Crystal; Space group; Case; Functional; Remark; Result
hexagonal Pd₂Ge; -; -; r2SCAN-L; -; density of states within about 0.2 eV of the Fermi level 0.259 states/eV per atom
Na2CdSiSeS3; P2; -; DFT-PBEsol; -; calculated band gap 2.24 eV
barium bismuth oxide (Ba₄Bi₂O); I4mm, #107; -; DFT (LDA); doubtful: it includes the strain energy of another functional's geometry; energy of formation -1.56 eV per atom
Ca2BiSbO6; R-3; -; MS2; -; median energy of the optical transitions 6.806 eV
RuPtCuAl6; P4mm; -; DFT (LDA); -; density of states within about 0.2 eV of the Fermi level 0.393 states/eV per atom
intermetallic Pt₈Ni; I4/mmm, #139; -; EAM (force field); -; bulk modulus 281 GPa
strontium nickel phosphide (SrNi₂P₂); I4/mmm, #139; biaxial ε_∥ = +1.2%, (110) plane; PBEsol+DMFT; -; "largest lasting moment of a d shell in the paramagnet 0.054 μB; largest instantaneous moment of a d shell 1.004 μB; mass enhancement of the quasiparticles 1.196"
strontium platinum manganese germanide (SrPtMnGe₂); I-4m2, #119; -; MACE-MPA-0 (machine-learned potential); -; lowest optical phonon at the zone centre (negative if imaginary) 65.68 cm⁻¹
SrNiSO6; P312; -; hybrid DFT (HSE06); -; "lattice constant a 4.677 Å; lattice constant c 5.376 Å; density 4.473 g/cm³; mean distance to the nearest neighbour 1.762 Å; shortest distance from Ni to its first shell of neighbours 1.847 Å; longest distance from Ni to its first shell of neighbours 1.847 Å"
La₄InTe₂S; I4/mmm, #139; -; PET-OMat-S (machine-learned potential); -; volume 32.4 Å³ per atom
intermetallic ZrIr₂Pd; P4/mmm, #123; -; vdW-DF-cx; -; bulk modulus 260 GPa
Pb3SnHf2O9; P4/mmm; at 1.5 GPa; DFT (r2SCAN); doubtful: two programs disagree under PBEsol; hole mass (harmonic mean over directions) 1.684 m_e
zirconium selenide (ZrSe₂); R-3m, #166; keeping the SnSe₂ lattice; r2SCAN+D3(BJ); -; "elastic constant C33 30.64 GPa; elastic constant C44 4.38 GPa; Poisson's ratio (Hill average) 0.264"
ScGeSbTe₄; R3m, #160; -; r2SCAN+rVV10; -; calculated band gap 0.00 eV
intermetallic CoNb₆; I4/mmm, #139; ε_[001] = -0.75%, uniaxial; GFN1-xTB (tight binding); -; "energy relative to the unstrained cell 0.084 meV/atom; uniaxial stress, positive in tension -0.667 GPa"
tin telluride (Sn₃Te₄); P2₁/c, #14; -; r2SCAN+rVV10; -; volume 32.9 Å³ per atom
sodium tantalum niobium oxide (Na₄Ta₃NbO₁₂); Im-3m, #229; -; hybrid DFT (HSE06); -; "density 6.250 g/cm³; mean distance to the nearest neighbour 2.131 Å; lattice constant a 7.877 Å; mean distance from the Na site to its 12 nearest neighbours 2.785 Å"
intermetallic AgCu; R-3m, #166; -; MEAM (force field); -; "shear modulus (Hill average) 44.80 GPa; Young's modulus (Hill average) 120.8 GPa; elastic constant C11 179.4 GPa; elastic constant C12 87.20 GPa; elastic constant C13 111.2 GPa; elastic constant C33 237.3 GPa"
intermetallic MnNiSn; P6₃/mmc, #194; keeping the MnNiGe lattice; PBEsol+DMFT; -; "largest lasting moment of a d shell in the paramagnet 2.461 μB; largest instantaneous moment of a d shell 2.897 μB"
Pt4SiGe; Pmn21; -; DFT-PBEsol; -; calculated band gap 0.00 eV
C₃H₉ClSn; P2₁/m, #11; -; rVV10; doubtful; hole mass (harmonic mean over directions) 2.870 m_e
Li₂BaSiO₄; I-42m, #121; biaxial ε_∥ = -2%, (100) plane; hybrid DFT (HSE06); doubtful; hole mass (harmonic mean over directions) 1.138 m_e
cesium mercury thallium chloride (CsHgTlCl₆); P312, #149; ε_[11-20] = +3%, uniaxial; hybrid DFT (HSE06); doubtful; hole mass (harmonic mean over directions) 7.635 m_e
intermetallic Fe₂Co₃Ga; P-3m1, #164; biaxial ε_∥ = +3%, (0001) plane; PBEsol+DMFT; -; "largest lasting moment of a d shell in the paramagnet 2.570 μB; largest instantaneous moment of a d shell 2.785 μB"
intermetallic Zr₆WPd; I4/mmm, #139; keeping the Nb₆WPd lattice; DFT (r2SCAN); -; bulk modulus 201 GPa
strontium tin sulfide (SrSnS₃); Pm-3m, #221; -; DFT-PBEsol; -; volume 24.7 Å³ per atom
monoclinic MgWO₄; -; ε_[100] = +0.75%, uniaxial; DFT-PBEsol; -; mean electron mass 2.29 electron masses
aluminum tantalum carbide (Al₄TaC₅); I4/m, #87; -; hybrid DFT (HSE06); -; density of states within about 0.2 eV of the Fermi level 0.394 states/eV per atom
La₄SiO₈; C2/m, #12; -; DFT-PBEsol; -; energy of formation -3.16 eV per atom
Ti4W5; I4/mmm; -; hybrid DFT (HSE06); -; calculated band gap 0.00 eV
Ag₂HgSiSe₃Te; Cm, #8; -; PET-OMat-S (machine-learned potential); -; bulk modulus 42 GPa
lanthanum cerium copper oxide (La₃CeCu₂O₈); Amm2, #38; under 2 GPa; DFT-PBEsol; -; net moment 0.00 μB per atom